Simulation summary

HfZrPtTe₆ (P3m1) / r²SCAN / density of states N(E) averaged over approximately E_F ± 0.4 eV: 0.235 states/eV per atom